Computed values

clean β-Si₃N₄(10-10) surface, surface N atom (bonded to 2 Si, and to Si of the adsorbate; level with the adsorbate-free surface's top heavy atom) beside reacted SiMe3Cl (split into C3H9Si (on N) and Cl (on Si)), θ = 0.76 nm⁻²
functional: HSE06 ΔSCF on r2SCAN+rVV10 geometries
remark: its lab check passed, but had no case like this; other products may be lower
N 1s binding energy (referenced to the vacuum level of the adsorbate-free surface, calibrated to one measured line): 402.98 eV
N 1s core-level shift with respect to the substrate line: -0.61 eV